Calculated properties

Calculations on La2YCoSn (space group P4/mmm) with DFT-r2SCAN yield a n(Co 3d) per atom summed over filled states of 7.9, a normalized first moment of the occupied Co 3d projected density of states about EF of -2.25 eV, a n(Sn 5s) per atom summed over filled states of 1.4, a normalized first moment of the occupied Sn 5s projected density of states about EF of -6.84 eV, a n(Sn 5p) per atom summed over filled states of 3.2 and a normalized first moment of the occupied Sn 5p projected density of states about EF of -1.53 eV.